DD-r²SCANH gives Zn3CaBa2O3S3 (space group R3) (under biaxial strain of -4.5% in the (0001) plane) a computed bandgap of 4.81 eV.
GFN1-xTB (tight binding) gives Ga3BAs4 (space group R3m) a volume per atom of 21.2 Å³ per atom.
DFT-PBEsol predicts that In4GaAlNP5 (space group Cm) (remark: doubtful: the cell and its end members may not have kept one structure) has an In5AlNP5–Ga5AlNP5 mixing energy (Cm endmembers as reference) of 51.20 meV/atom.
PET-MAD-S 1.6 (machine-learned potential) gives Sr2TeF2 (space group I4/mmm) a volume per atom of 22.7 Å³ per atom.